Simulation summary

Cr1 O2 Sr1 (P4/mmm, no. 123), -1% biaxial strain in the (100) plane / vdW-DF2 / maximum local spin moment 3.091 μ_B
Fe1 Hf2 Ir3 (Cmmm, no. 65), +0.75% uniaxial strain along [001] / N12 / atomic volume 15 A^3/atom